At the r2SCAN+rVV10 level, Bi10Ti6La2Cs in Fmmm shows a modulus of rigidity of 22 GPa and a Young modulus of 56 GPa.